Calculated properties

compound & symmetry & case & theory & remark & result \\
\hline
Heusler Co2MnGa & Fm-3m & neutral Co-on-Ga antisite defect (CoGa), 32-atom cell, chemical potentials of the pure elements & GGA-PBEsol & - & ΔE_f 1.4 eV \\
PbSi2GeSn2 & P3m1 & - & PBE+SOC & doubtful: it includes the strain energy of another functional's geometry & ΔH_mix relative to Si3GeSn2 (P3m1) and Pb3GeSn2 (P3m1) 64.46 meV atom⁻¹ \\
SnHfO3 & R-3 & - & HSE06@PBE & - & calculated E_g 3.1 eV \\
Ba2ZrTaO6 & Fm-3m & - & r²SCAN & - & electronic density of states near the Fermi level (within about 0.4 eV) 0.197 states/eV per atom; G_VRH 95.45 GPa; aggregate Young's modulus Y (VRH) 242.7 GPa; Γ-point frequency of the computational cell's topmost phonon branch 753.2 1/cm; Poisson's ratio ν_H in the Hill approximation 0.272; polycrystalline longitudinal sound velocity 6.381 km/s \\
ordered YGaAl0.5In0.5N3 & P1 & neutral N vacancy (VN) (site 6 of 6), 36-atom supercell & GGA-PBE & - & avg. 1NN radial relaxation around the defect (+ outward, − inward) -0.024 Å; largest displacement of a host atom 0.279 Å \\
Rb4WSeO6 & P3 & - & PET-OMat-S+D3(BJ) (machine-learned potential) & - & G_VRH 5.68 GPa; aggregate Young's modulus Y (VRH) 15.75 GPa; elastic modulus C11 39.90 GPa; elastic modulus C12 19.47 GPa; elastic modulus C13 16.12 GPa; elastic modulus C33 28.28 GPa \\
ScAgP2S6 & P-31c & sheet, 1 layer & PET-MAD-S 1.6+D3(BJ) (machine-learned potential) & - & energy of cleavage 0.3 J/m² \\
WMoN2 & Pmn21 & - & GGA-PBEsol & - & cell length a 2.835 Å; b 11.40 Å; unit-cell parameter c 4.912 Å \\